Calculated properties

Formula & Case & Functional & Remark & IR intensity per cell with the field normal to the surface [km/mol] \\
\hline
hydroxylated α-cristobalite SiO$_{2}$(101) (single silanols, 4.9 OH/nm²) & band of the bend of OH bonded to Si (2 modes per cell) at the reacting site after the step O-H* + Si(nPr)Cl3 → O-Si(nPr)Cl2* + HCl, lateral cell size 1.6 nm² & rev-vdW-DF2 & not checked against measurements; the product may have lower forms; less sure, as it couples to atoms that were held & 64 \\
β-Si3N4(0001) with 6.0 NH2 and 6.0 NH per nm² & band of the bend of NH bonded to two Si (the lower in wavenumber of 2 such; 2 modes per cell) at the reacting site before the step N-H* + MoCl5 → N-MoCl4* + HCl, 1.5 nm² cell & DFT (PBEsol) & not checked against measurements & 23 \\
Si (001) (2×1 phase, H-capped elsewhere) & band of the antisymmetric Si-H stretch of SiH2 bonded to Cl and Si (one mode per cell) at the reacting site after the step SiH2Cl2(g) → SiH2Cl* + Cl* (at the two atoms of one dimer (bare Si and bare Si)), lateral cell size 2.4 nm² & DFT (PBEsol) & not checked against measurements; the product may have lower forms & 3.0 \\